Calculated properties

Compound	Space group	Case	Theory	Remark	Result
LuScB₂O₆	#148	neutral Sc-site vacancy, 40-atom supercell, elemental reference states	HSE06	doubtful: it includes the strain energy of another functional's geometry	defect formation enthalpy ΔH_f 16.69 eV
MnPt₂Al	-	(110)-oriented film, about 12 Å thick, with gallium in place of the outermost aluminum	PBEsol+DMFT	-	largest persistent d-electron local moment in the paramagnet 4.187 μB; maximum equal-time d-shell moment 4.253 μB
Nb₂Sn₃(0 1 0) surface	#64	10.1 Å slab	HSE06	doubtful: it includes the strain energy of another functional's geometry	γ_surf 1.13 J m⁻²
La5Pb3S	P63/mcm	neutral Pb vacancy, 36-atom cell	r2SCAN	-	avg. 1NN radial relaxation around the defect (+ outward, − inward) 0.011 Å; maximum host-atom displacement 0.123 Å